monoclinic CoPdAs₄ (#10) by DFT-r2SCAN → shortest Co–As distance 2.30 Å, shortest Pd–As distance 2.50 Å
monoclinic Ag₃Hg₂Cl₈ (#12) by r2SCAN+rVV10 → shortest Hg–Cl distance 2.46 Å, shortest Ag–Cl distance 2.55 Å